DFT-PBEsol run on GaPdMn2N (P4/mmm) (remark: not the ground state) finished: formation energy = -0.21 eV atom⁻¹
optB88-vdW run on Mo3S5Te (#156) finished: DOS near EF (about ±0.2 eV) = 0.384 states/eV per atom
SevenNet-l3i5 (machine-learned potential) run on Nb3Cr (#123) finished: mean atomic volume = 16.9 Å3/atom
HSE06+D3 run on lutetium(III) bromide (#176) finished: calculated Eg^dir = 4.602 eV
DFT (r2SCAN) run on Cr2B3 (#63), -0.5% uniaxial strain along [010] finished: DOS near EF (about ±0.2 eV) = 0.592 states/eV per atom, strain energy = 0.398 meV per atom, uniaxial stress (tension positive) = -2.883 GPa
DFT-PBEsol run on niobium iron antimonide (#186), on the lattice of HfFeSb finished: ⟨dNN⟩ = 2.530 Å, average of the 14 shortest interatomic distances from the Nb site = 3.055 Å
DFT-PBEsol run on CsCr5Se8 (#12), at 2 GPa finished: maximum site-projected spin moment = 2.927 μB
PET-MAD-S 1.6 (machine-learned potential) run on Ga5P3Se3 (Pmm2) finished: mean atomic volume = 22.4 Å3/atom
PET-OMAD-S (machine-learned potential) run on In2GaAl2As5 (I-4m2), on the lattice of In2GaAl2Sb5 finished: incompressibility = 20 GPa
hybrid DFT (HSE06) run on CoRh2Te2Se2 (#74) (remark: doubtful: the average over energy may be far from the value at the Fermi level itself, and can even change the other way) finished: DOS near EF (about ±0.4 eV) = 0.463 states/eV per atom
DFT (r2SCAN) run on RbNbBr3 (P63/mmc) finished: mean atomic volume = 30.2 Å3/atom
DFT-PBEsol run on ZnPb4S4Se (P1) (remark: doubtful) finished: conduction-band effective mass = 0.23 m_0
WC run on BaCo2Cl6 (#162) finished: magnetization M = 0.67 Bohr magnetons per atom
PBEsol0+SOC run on Rb2TiWN4 (#82) finished: softest optical mode frequency at q = 0 (negative if unstable) = 52.18 1/cm
DFT-PBEsol run on Pb5Se7 (C2/m) finished: DOS near EF (about ±0.4 eV) = 0.490 states/eV per atom
PET-OMat-S (machine-learned potential) run on Pt4AuNi5 (#123) finished: incompressibility = 201 GPa